Computed values

| compound | case | theory | remark | breaking Rh-O bond distance at the TS [angstrom] | magnitude of the TS imaginary frequency with the slab atoms held fixed [1/cm] | q_ads(TS), net Bader charge [e] | ΔE_ZPE‡ for the forward reaction [eV] |
|---|---|---|---|---|---|---|---|
| the reaction Rh(hfac)(CO)2* → Rh(CO)2* + hfac* on Rh(111) precovered with 5.7 CO per nm² | 1.57 nm² cell, hfac: hexafluoroacetylacetonate | rev-vdW-DF2 | the barrier may be too high, as the path starts above the reactants' lowest state | 2.82 | 58 | -1.09 | -0.03 |